r2SCAN+U run on Ba2UTiO6 (I4/mmm, tetragonal) finished: maximum local magnetic moment = 0.93 μ_B, volume magnetization μ0M = 0.00 T, min(E_non-FM) − EFM = -1 meV per magnetic atom